Calculations on MgHfO₃ (R3c, rhombohedral) with GW (G0W0@r2SCAN) yield a calculated band gap of 7.4 eV.

With DFT-r2SCAN, we obtain for BaB2SnO6 (R-3) (-1.5% biaxial strain in the (0001) plane) a static dielectric constant of 10. In experiments on unstrained BaB2SnO6 (R-3), the static permittivity is 8.5 (ceramic, commercial LTCC product).

With DFT-HSE06, we obtain for ordered Mg₀.₆Zn₀.₄Se (I-4m2, tetragonal) (remark: without LO-TO splitting) a highest zone-center phonon frequency of 343 cm-1.

Calculations on CaLaAsSe (R3m, rhombohedral) with RPA@r2SCAN yield a formation energy of -1.9 eV/atom.